Calculated properties

KBa2AsO5 (Immm) was studied in GW (G₀W₀@HSE06), where its calculated minimum vertical band gap equals 4.633 eV.
Within PBEsol, CdIn2GeN4 (I-42m) (using the ZnIn2GeN4 cell parameters) is found to have a calculated minimum vertical band gap of 0.408 eV.